an adlayer of SiH3 on Si-terminated C49-TiSi2(021) (axes a < c < b), 1.36 nm² cell | r2SCAN+rVV10//rev-vdW-DF2 (remark: not checked against measurements; the surface itself rearranges) | E_form per adsorbate (mean, 8.1 nm⁻², reference states SiH4(g), H2(g)): -0.39 eV
aluminum adlayer on NiAl(110) with mixed Al/Ni termination, surface cell area 0.94 nm² | rev-vdW-DF2 (remark: not checked against measurements; lies above a mixture of thinner and denser layers in rev-vdW-DF2) | ΔE_f per adsorbate at 4.3 nm^-2 vs. Al(s), mean: -0.07 eV | ΔE_f per adsorbate at 6.4 nm^-2 vs. Al(s), mean: -0.15 eV | ΔE_f per adsorbate at 8.5 nm^-2 vs. Al(s), mean: -0.22 eV | ΔE_f per adsorbate at 10.7 nm^-2 vs. Al(s), mean: -0.26 eV